With HSE06 on r2SCAN geometries, we obtain for an O atom (bonded to 2 In, 1 Ga and 1 Zn; 2.90 Å from the defect) at an O vacancy holding two H (charge 0; as two H on metals; the missing O was bonded to 2 In and 1 Ga; nearest metals In at 2.0 Å, Ga at 2.0 Å, In at 2.9 Å, Ga at 3.6 Å and Ga at 3.9 Å) in amorphous InGaZnO<sub>4</sub> (a-InGaZnO<sub>4</sub>) (remark: such values missed their lab check; a learned potential made the glass; includes a lasting rearrangement of the glass) a ¹⁷O QCC (C_Q) of 3.40 MHz.